DFT results

[RPBE at r2SCAN's lattice] Si (silicon), iron at an interstitial site next to hydrogen at an interstitial site, charge +1, Cs symmetry, local vibrational mode: the highest of 2, mainly a stretch of Si-H: harmonic wavenumber for a supercell of 64 lattice sites with single-k-point sampling = 1266 cm-1
[ωB97X-D3(BJ)] gaseous ScH2⁺, singlet, cation of: scandium dihydride (remark: a ground state's spin is unsure): ω_1 (harmonic, 3 modes in ascending order) = 524 cm-1, ω_2 (harmonic, 3 modes in ascending order) = 1767 cm-1, ω_3 (harmonic, 3 modes in ascending order) = 1818 cm-1
[rev-vdW-DF2] fluorinated rutile GeO2(110), with 5.6 terminal F and 5.6 bridging F per nm², band of the Ge-F stretch of F bonded to Ge (6 modes per cell), 1.1 nm² cell (remark: such values missed their lab check in r2SCAN+rVV10): intensity-weighted mean harmonic frequency = 706 cm-1
[ωB97X-D3(BJ)] gaseous SCl2⁻, doublet, anion of: sulfur dichloride: ω_1 (harmonic, 3 modes in ascending order) = 112 cm-1, ω_2 (harmonic, 3 modes in ascending order) = 179 cm-1, ω_3 (harmonic, 3 modes in ascending order) = 303 cm-1
[DFT (PBEsol)] hydroxylated m-HfO2(-111) with 2.3 terminal OH, 2.3 bridging OH and 2.3 adsorbed H2O per nm², band of the scissor of OH2 bonded to Hf (3 modes per cell), 1.3 nm² cell (remark: such values missed their lab check in r2SCAN+rVV10): intensity-weighted mean harmonic frequency = 1604 cm-1
[r2SCAN+rVV10] (101) surface of α-cristobalite SiO2 with 4.9 Q³ silanols/nm², band of the scissor of CH2 bonded to C and Si (one mode per cell) at the reacting site after the step O-H* + Si(nPr)Cl3 → O-Si(nPr)Cl2* + HCl, 1.6 nm² cell (remark: such values missed their lab check in r2SCAN+rVV10; the product may have lower forms): harmonic frequency = 1423 cm-1, harmonic wavenumber ν̃ of the deuterated analogue (D instead of H) = 1052 cm-1
[DFT (r2SCAN)] β-Si3N4 [P63/m], vacancy of N next to interstitial H, charge -2, Cs symmetry, local vibrational mode: the only one, mainly a stretch of Si-H: harmonic vibrational frequency = 1885 cm-1, harmonic LVM frequency ω after D-for-H substitution at the defect = 1353 cm-1, harmonic LVM frequency ω with one ³⁰Si instead of ²⁸Si at a distance of 1.54 Å from the defect H atom = 1884 cm-1
[ωB97X-D3(BJ)] gaseous AlBr2, name: aluminium dibromide: ω_1 (harmonic, 3 modes in ascending order) = 98 cm-1, ω_2 (harmonic, 3 modes in ascending order) = 360 cm-1, ω_3 (harmonic, 3 modes in ascending order) = 479 cm-1
[ωB97X-D3(BJ)] gaseous CFBrI⁺, singlet, cation of: bromofluoroiodomethyl radical: ω_1 (harmonic, 6 modes in ascending order) = 171 cm-1, ω_2 (harmonic, 6 modes in ascending order) = 335 cm-1, ω_3 (harmonic, 6 modes in ascending order) = 455 cm-1, ω_4 (harmonic, 6 modes in ascending order) = 493 cm-1, ω_5 (harmonic, 6 modes in ascending order) = 981 cm-1, ω_6 (harmonic, 6 modes in ascending order) = 1353 cm-1
[rev-vdW-DF2] hydroxylated m-ZrO2(-111) with 2.3 terminal OH, 2.3 bridging OH and 2.3 adsorbed H2O per nm², band of the scissor of OH2 bonded to Zr (3 modes per cell), 1.3 nm² cell (remark: such values missed their lab check in r2SCAN+rVV10): intensity-weighted mean harmonic frequency = 1618 cm-1
[r2SCAN+rVV10] (NH2 + H)/AlN(10-10) at full coverage (one NH2 atop each surface Al, one H atop each surface N), band of the N-H stretch of weakly hydrogen-bonded NH bonded to three Al (one mode per cell) at the reacting site before the step N-H* + Hf(NEtMe)4 → N-Hf(NEtMe)3* + HNEtMe, 0.9 nm² cell: harmonic frequency = 3293 cm-1, harmonic wavenumber ν̃ of the deuterated analogue (D instead of H) = 2404 cm-1
[HSE06 at r2SCAN's lattice] GaN (gallium(III) nitride), beryllium-for-gallium substitution next to hydrogen at an interstitial site, charge 0, C3v symmetry, local vibrational mode: the highest of 5, mainly a stretch of N-H: harmonic vibrational frequency = 3600 cm-1
[DFT (r2SCAN)] zinc blende SiGe [F-43m], carbon at an interstitial site, an ordered alloy, charge +1, C2v symmetry, local vibrational mode: the highest of 4: harmonic vibrational frequency = 882 cm-1, harmonic wavenumber for a supercell of 64 lattice sites with single-k-point sampling = 899 cm-1, harmonic frequency with ¹³C substituted for ¹²C at the defect C atom = 854 cm-1
[DFT (PBEsol)] Ru(0001) with no preadsorbed species, band of the symmetric Ru-O stretch of O bonded to three Ru (2 modes per cell) at the reacting site after the step O2 → O* + O* (O2 dissociates at its O-O bond), 1.0 nm² cell (remark: such values missed their lab check in r2SCAN+rVV10; the product may have lower forms): intensity-weighted mean harmonic frequency = 541 cm-1
[rev-vdW-DF2] hydroxylated bixbyite Y2O3(111), with 3.1 bridging OH per nm², band of the O-H stretch of OH bonded to three Y (6 modes per cell), 1.9 nm² cell (remark: such values missed their lab check in r2SCAN+rVV10): intensity-weighted mean harmonic frequency = 3691 cm-1
[PBEsol at r2SCAN's lattice] monoclinic gallia, carbon-for-oxygen substitution next to hydrogen at an interstitial site, charge +3, at a 3-fold site of O, C1 but nearly Cs symmetry, local vibrational mode: the 3rd highest of 5, a bend or wag of H across its bond to C: harmonic vibrational frequency = 1283 cm-1
[r2SCAN+rVV10] hydroxylated cubic bixbyite In2O3(111) at a bridging OH coverage of 3.4 per nm², band of the bend of OH bonded to three In (the higher in wavenumber of 2 such; one mode per cell) at the reacting site before the step O-H* + MoO2Cl2 → O-MoO2Cl* + HCl, 1.8 nm² cell (remark: such values missed their lab check in r2SCAN+rVV10): harmonic frequency = 641 cm-1, harmonic wavenumber ν̃ of the deuterated analogue (D instead of H) = 487 cm-1
[HSE06 at r2SCAN's lattice] tetragonal rutile stannic oxide, hydrogen at an interstitial site, charge +1, Cs symmetry, local vibrational mode: the 3rd highest of 3, a bend or wag of H across its bond to O: harmonic vibrational frequency = 881 cm-1
[HSE06 at r2SCAN's lattice] corundum (aluminium oxide), native oxygen interstitial, charge +1, C1 symmetry, local vibrational mode: the only one, mainly a stretch of O-O (remark: its lab check passed, but had no case like this): harmonic vibrational frequency = 1226 cm-1
[RPBE at r2SCAN's lattice] InP (indium(III) phosphide), nitrogen-for-phosphorus substitution next to a phosphorus monovacancy, charge +3, Cs symmetry, local vibrational mode: the 2nd highest of 3: harmonic wavenumber for a supercell of 64 lattice sites with single-k-point sampling = 432 cm-1
[ωB97X-D3(BJ)] gaseous RhCl2, name: rhodium dichloride: ω_1 (harmonic, 4 modes in ascending order) = 69 cm-1, ω_2 (harmonic, 4 modes in ascending order) = 70 cm-1, ω_3 (harmonic, 4 modes in ascending order) = 352 cm-1, ω_4 (harmonic, 4 modes in ascending order) = 436 cm-1
[DFT (PBEsol)] 4H-SiC(0001), with one OH on each top Si atom, band of the bend of OH bonded to Si (3 modes per cell) at the reacting site before the step O-H* + SiMe3(NMe2) → O-SiMe3* + HNMe2, 1.0 nm² cell (remark: an idealized termination): intensity-weighted mean harmonic frequency = 1015 cm-1
[ωB97X-D3(BJ)] gaseous MoOFCl, name: chlorofluorooxomolybdenum: ω_1 (harmonic, 6 modes in ascending order) = 135 cm-1, ω_2 (harmonic, 6 modes in ascending order) = 137 cm-1, ω_3 (harmonic, 6 modes in ascending order) = 213 cm-1, ω_4 (harmonic, 6 modes in ascending order) = 424 cm-1, ω_5 (harmonic, 6 modes in ascending order) = 666 cm-1, ω_6 (harmonic, 6 modes in ascending order) = 1108 cm-1
[DFT (r2SCAN)] HfZrO4 (HZO) [Pc], nitrogen at an interstitial site, polar orthorhombic phase, Hf and Zr in alternate (001) planes, charge +3, C1 symmetry, local vibrational mode: the 2nd highest of 2 (remark: its lab check passed, but had no case like this; may lie within the host's longitudinal optical band): harmonic vibrational frequency = 800 cm-1